DFT results

rhombohedral Ba2NF in R-3m (pressure: 2 GPa) was studied in BEEF-vdW, where its volume equals 23.0 Å³ per atom.
wurtzite boron monoarsenide was studied in MS-PBEl, where its energy relative to the zinc blende structure equals 10.34 meV/atom.
Within r²SCAN, tetragonal HfPtPdAu in I-4m2 is found to have a density of 16.96 g/cm³, a mean distance to the nearest neighbour of 2.857 Å, a lattice constant a of 4.058 Å, a lattice constant c of 8.048 Å and a mean distance from the Au site to its 12 nearest neighbours of 2.861 Å.
Within PET-OMat-S (machine-learned potential), tetragonal Mn2CdSi in P4/mmm is found to have an elastic constant C44 of 65.39 GPa, a Poisson's ratio (Hill average) of 0.386, a longitudinal speed of sound in a polycrystal of 4.534 km/s, a transverse speed of sound in a polycrystal of 1.955 km/s and an elastic Debye temperature of 272.6 K.
orthorhombic NiCu2Sn in Amm2 (in the unit cell of AgCu2Sn) was studied in r²SCAN, where its mean distance to the nearest neighbour equals 2.641 Å and its mean distance from the Ni site to its 12 nearest neighbours equals 2.797 Å.
Within DFT-LDA, cubic Tl2SCl6 in Fm-3m is found to have a volume of 22.8 Å³ per atom.
Within rVV10, Sc2Se2Te in R3m is found to have a mean electron effective mass of 0.50 electron masses.
Within HSE, tetragonal MgGa2GeN4 in I-42m (uniaxially strained by -1.5% along [001]) is found to have a lowest optical phonon at the zone centre (negative if imaginary) of 211.6 cm⁻¹.
Within GGA-PBEsol, cubic CuSbSn in F-43m is found to have a theoretical band gap of 0.00 eV.
SrPdCuGe2 in I-4m2 (at 8 GPa) was studied in SG4, where its density of states within about 0.2 eV of the Fermi level equals 0.462 states/eV per atom.
tetragonal La2AsN in P4/mmm was studied in PET-OMat-S (machine-learned potential), where its volume equals 24.7 Å³ per atom.
monoclinic AcCuF6 in C2/m was studied in SCAN+rVV10 (remark: doubtful: it includes the strain energy of another functional's geometry), where its formation energy equals -3.19 eV per atom.